First-principles data

A Ga atom (bonded to 3 N at 1.99 to 2.05 Å; 1.8 Å from the defect's centre; 0.6 Å into the GaN from the interface at the Ga face (0001) of GaN) at an O vacancy (charge 0; 1.1 Å into the amorphous Al2O3 from the interface at the Ga face (0001) of GaN) in a stack of Al2O3 film on the GaN(0001) substrate was studied in r2SCAN ΔSCF on HSE06 geometries (remark: atoms' shifts narrowly missed their lab check; one small model of the interface; the glass has partly ordered), where its Ga 2p BE shift vs. the same atom without the defect equals -0.61 eV.
Within RPBE//rev-vdW-DF2, HCOO adsorbed on Ru(10-15) precovered with 1.8 (EtCp) per nm² (1.69 nm² cell) (remark: the same calculation in rev-vdW-DF2 missed its lab check on clean surfaces) is found to have a ΔEf (vs. H2O(g), CH4(g), H2(g)) of 1.14 eV.
Within HSE06 on r2SCAN+rVV10 geometries, tetragonal (P42/nmc) HfO2 with Er on 6.25% of the cation sites and compensating vacancies on 1.56% of the O sites (clamped to the polar phase's (001) plane at 0% biaxial strain, in its own lowest orientation, one quasi-random Hf30Er2O63 cell) (remark: the same calculation in r2SCAN+rVV10 missed its lab check; the tetragonal cell is distorted, and is tetragonal only on average) is found to have an energy relative to the polar orthorhombic Pca2_1 film of 43.5 meV per formula unit.
Within r2SCAN+rVV10, vacancy-compensated Tm-doped HfO2 (monoclinic, P21/c) with 6.25% Tm on cation sites and 1.56% vacancies on O sites (fully relaxed, single Hf30Tm2O63 SQS) (remark: not checked against measurements) is found to have an energy above the polar orthorhombic phase (Pca2_1) of -36.1 meV per formula unit.
Within r2SCAN+rVV10, the band of the O-H stretch of hydrogen-bonded OH bonded to Si (the higher in wavenumber of 2 such; one mode per cell) at the reacting site after the step O-Ru(C5H5)(CO)2* + H2O → O-Ru(OH)(CO)2* + CpH (earlier: RuCpEt(CO)2 binds at O-H and loses Et as C2H6) on hydroxylated (101) face of α-cristobalite SiO2 with 4.9 OH nm⁻² present as single silanols (in-plane cell area of 1.6 nm²) (remark: such values missed their lab check in r2SCAN+rVV10; the product may have lower forms; rough for a hydrogen-bonded group) is found to have an anharmonic frequency (Morse estimate) of 3419 cm^-1.
Within PBE0-D3(BJ)//ωB97X-D3(BJ), the gas-phase reaction HfCp2Cl2 + cyclo[OSiH2OSiH2OSiH2] → Hf(OSiH2OSiH2OSiH2(cyclo[CHCHCHCHCH]))CpCl2 (second reactant: a molecular model of a siloxane ring of three Si; surface modeled: silica) (remark: not checked against measurements; another of the model's groups binds in the highest saddle, which may lie too low) is found to have a ΔH‡ (298 K, singlet path, vs. separated reactants) of 137.6 kJ mol⁻¹.
The complex formed by a substitutional tungsten impurity at the hafnium site and a substitutional lutetium impurity at the hafnium site in baddeleyite-type HfO2 (charge -1, spin 1, about C1 symmetry, nucleus: W with 7 O at 1.99 to 2.19 Å, part of the defect and with the most spin) was studied in DFT-HSE06, where its spin density integrated over the atom's Voronoi cell equals 1.508 electrons, its spin-up minus spin-down s occupation in the atom's PAW sphere equals 0.071 electrons, its p-orbital spin population in the atom's PAW sphere equals 0.006 electrons, its d-orbital spin population in the atom's PAW sphere equals 1.433 electrons and its f component of the site's PAW-sphere spin magnetisation equals 0.001 electrons.
the reaction Ir(MeCp)(cod)* + O* → Ir(cyclo[CCH2CH2CHCHCH2CH2CH])(MeCp)* + OH* on Ir(111) precovered with 7.4 O per nm² (1.61 nm² cell, cod: 1,5-cyclooctadiene) was studied in harmonic transition-state theory on rev-vdW-DF2 (remark: this method missed its lab check on clean surfaces' barriers; includes a transfer of charge that depends on the cell, and is probably overstated; may be too fast, as any rise to the separated fragments isn't counted), where its log₁₀(k1/s⁻¹), forward step, per site with θ = 1 for each adsorbed reactant, T = 200 °C equals 1.3, its log₁₀(k1/s⁻¹), forward step, per site with θ = 1 for each adsorbed reactant, T = 300 °C equals 3.4 and its log₁₀(k1/s⁻¹), forward step, per site with θ = 1 for each adsorbed reactant, T = 400 °C equals 5.0.